First-principles data

Formula & System & Functional & Quadrupole coupling eQVzz/h of ²⁷Al [MHz] & Net spin on the atom (in its Voronoi cell) [electrons] \\
\hline
sapphire (Al$_{2}$O$_{3}$) & scandium incorporated on the aluminum sublattice, charge -1, spin 1/2, about C1 symmetry, nucleus: Al with 6 O at 1.84 to 2.00 Å, 2.84 Å from the atom with the most spin, mean of 2 alike & DD-PBE0 on HSE06 geometries & 2.41 & 0.003 \\
Al1 N1 & scandium incorporated on the aluminum sublattice paired with titanium incorporated on the aluminum sublattice, charge -1, spin 1, about Cs symmetry, nucleus: Al with 4 N at 1.84 to 1.90 Å, 3.16 Å from the atom with the most spin, mean of 2 alike & PBEsol on HSE06 geometries & -3.23 & 0.008 \\